DFT results

TiMn2S4 in Cm by PET-OMat-S (machine-learned potential) => atomic volume 15.7 Å3/atom
ZnAs2 (zinc diarsenide) in P2_1/c, (001) face, 3.9-Å-thick slab by PET-MAD-S 1.6+D3(BJ) (machine-learned potential) => surface energy σ 0.72 J m⁻²
Al3RuNb8C4 in Imm2 by hybrid DFT (HSE06) => electronic density of states near the Fermi level (within about 0.4 eV) 0.305 states/eV per atom
Ga3Pd2Ca3Ge in P-62m, (10-10) face, 6.3-Å-thick slab by hybrid DFT (HSE06) => calculated energy band gap 0.00 eV
Al5NP3As in Imm2, (100) surface, 7.5 Å film by DFT (LDA) => conduction band minimum below the vacuum level 4.33 eV
RuMnTa2 in P4/mmm by DFT-PBEsol => electronic density of states near the Fermi level (within about 0.2 eV) 0.896 states/eV per atom, ⟨v_F⟩ 2.950 10⁵ m/s, largest on-site spin moment 0.048 μ_B
Zn2CdSe3 in P31m, (10-10) face, 6.1-Å-thick slab by DFT (r2SCAN) => surface energy σ 0.37 J m⁻²
Cu4Pd5W in P4/mmm by optB88-vdW (remark: doubtful: it includes the strain energy of another functional's geometry) => E_f -0.09 eV atom⁻¹